Computed values

r2SCAN+rVV10 gives the reaction MoO2Cl2 → MoO2Cl* + Cl* on bare amorphous HfO2 (1.19 nm² cell) (remark: not checked against measurements; one patch of a glass that a learned potential made; the path is probably at a poor site) an E(adsorbed products) − E(separated reactants) of -2.87 eV.
transition-state theory on rev-vdW-DF2//r2SCAN+rVV10 predicts that the reaction SiH4(g) → SiH3* + H* (dissociative adsorption) at the two atoms of one dimer (bare Si and bare Si) on clean 2×1-reconstructed Si(001) surface with one Ga impurity just beneath the reaction site (2.36 nm² surface cell) (remark: r2SCAN+rVV10 missed its lab check on barriers) has a base-10 logarithm of the rate constant (s⁻¹) at 800 °C, with the adsorbed state as the initial state of 10.2.
r2SCAN predicts that Si on N's site in wurtzite GaN [P63mc] (net spin 1 μB at charge +2 and 2 μB at charge +1, in a metastable form at charge +1) (remark: it has rearranged away from the named sites; one charge is never the lowest (negative U); the same atoms are lower as another defect; a lower electronic state was found; such values missed their lab check) has a photoluminescence linewidth at 0 K for recombination of a valence-band hole with the defect in charge state +1 of 0.35 eV.
optB88-vdW//rev-vdW-DF2 predicts that tmm adsorbed on Ru(10-11) (tmm: trimethylenemethane) (remark: the same calculation in rev-vdW-DF2 missed its lab check) has a formation energy (reference species: CH4(g), H2(g)) of 2.12 eV.
HSE06 gives polar orthorhombic (Pca21) Hf0.5Zr0.5O2 with Al on 3.12% of the cation sites and Ta on 3.12% of the cation sites (stress-free, one quasi-random Hf15Zr15AlTaO64 cell, single domain, axis 1 the long one and 3 along the polarization as counted from fluorite) (remark: not checked against measurements) an elastic stiffness C11 of 330 GPa, an elastic stiffness C22 of 406 GPa, an elastic stiffness C33 of 403 GPa, an elastic stiffness C23 of 130 GPa, an elastic stiffness C13 of 91 GPa and an elastic stiffness C12 of 125 GPa.
PBEsol on r2SCAN+rVV10 geometries predicts that a short-circuited TaN(111)/ZnO(0001)/TaN(111) capacitor with a wurtzite film and Ta-terminated electrodes (film with 8 cation planes, rocksalt TaN coherently strained to it, no domain walls) (remark: the same calculation in r2SCAN+rVV10 missed its lab check; an interface reacted; sensitive to the k-mesh; carriers spilled into the film in r2SCAN+rVV10, so barriers and fields reflect a pinned band edge, not the interface; includes any change in the interface's bonding) has a change in electron Schottky barrier height on polarization reversal (P away from minus toward the electrode) of 0.02 eV.
r2SCAN predicts that H interstitial in amorphous In-Sn-O (In:Sn = 9:1) (q = -1, O–H group with O–Sn = 2.20 Å, O–In = 2.25, 2.32 Å, H···O = 1.39 Å to the next O) (remark: a learned potential made the glass; this method's wavenumbers just missed their lab check) has a harmonic O-H stretching frequency of 2054 1/cm, a bond length d(O-H) of 1.054 Å and a H Bader charge of 0.62 e.
LAK on r2SCAN geometries predicts that an O atom (bonded to 2 In and 2 Ga; to 1 In and 2 Ga without the defect; 3.32 Å from the defect) at interstitial H (charge -1; as a hydroxyl; nearest metals Ga at 2.6 Å, Zn at 2.6 Å, Ga at 2.7 Å, Zn at 2.7 Å and In at 3.0 Å) in a-InGaZnO4 obtained at a quenching rate of 270 K ps⁻¹ (remark: such values missed their lab check; a learned potential made the glass; it may ionize in a larger cell; metals trap two of the electrons, and in HSE06 such forms are almost never as stable as charge +1; includes a lasting rearrangement of the glass) has a ¹⁷O quadrupolar coupling constant C_Q of 2.20 MHz.
ωB97M-V/SMD//B3LYP-D4 predicts that the third transition state in the aqueous cleavage of the Ge-O bond of GeF3-OSiH3 (a cluster model of SiGe's oxide) by water (3 further explicit waters, in pure water, associative path; at this point: 2 H transfers) has a Wiberg bond order (WBO) of the germanium–oxygen bond to the leaving group of 0.49, an IAO partial charge of the central Ge of 1.81 e and an intrinsic atomic orbital (IAO) charge of the departing oxygen of -0.91 e.
r2SCAN gives an O atom (bonded to 4 In; 3.85 Å from the defect) at interstitial H (charge -1; as a hydroxyl; nearest metals In at 2.6 Å, In at 2.7 Å, In at 2.8 Å, In at 2.9 Å and In at 2.9 Å) in amorphous In-Zn oxide (In:Zn = 5:1) (remark: not checked against measurements; a learned potential made the glass; it may ionize in a larger cell; metals trap two of the electrons, and in HSE06 such forms are almost never as stable as charge +1; includes a lasting rearrangement of the glass; without the cell's charged background, about 0.2 eV higher per unit of positive charge; with the core hole its sign may differ) an initial-state chemical shift of the O 1s binding energy from its mean in the defect-free film of -0.06 eV and a ΔEB(O 1s, initial state) with respect to the same site in the defect-free cell of 0.05 eV.
r2SCAN+rVV10 predicts that Zr in place of Ti at the 180° domain wall on (100) in tetragonal PbTiO3 (with a and b clamped to SrTiO3, charge 0, defect at (0.5, 0.5, 0.5) of the non-polar parent's cell, one defect per 65 Å² of wall) has a shortest bond distance around Zr at the energetically preferred domain-wall site of 2.03 Å, a net Bader charge of Zr at its preferred position at the wall of 2.65 e, a d_min(Zr) in the preferred domain of 1.96 Å and a QB(Zr), lower-energy domain of 2.63 e.
LDA gives Li-Si co-doped wurtzite AlN with 2.08% Li and 4.17% Si on the cation sites (no applied stress, one SQS realization with cell contents Al45Si2LiN48) a clamped static relative permittivity perpendicular to the c axis of 8.16 and a static dielectric constant along c at fixed strain of 9.71.